When Ag5PtMg6 [Cmmm, No. 65] is calculated with DFT-r2SCAN, the ρλ figure of merit along the worst transport axis is 11.8 ×10⁻¹⁶ Ω m².